r²SCAN predicts that AlAs$_{4}$BGa$_{2}$ in No. 111 (remark: without LO-TO splitting) has a highest-frequency Γ mode without LO–TO splitting of 523 cm^-1. r²SCAN gives BaIn$_{2}$O$_{4}$ in No. 227 (at 4.5 GPa) (remark: without LO-TO splitting) a highest-frequency Γ mode without LO–TO splitting of 622 cm^-1. PET-MAD-S 1.6 (machine-learned potential) predicts that SnSi3 in P-4m2 (at 0.5 GPa) (remark: without LO-TO splitting) has a highest-frequency Γ mode without LO–TO splitting of 464 cm^-1. r2SCAN+D3(BJ) gives Se$_{5}$TeZr$_{3}$ in No. 157 (remark: without LO-TO splitting) a highest-frequency Γ mode without LO–TO splitting of 247 cm^-1.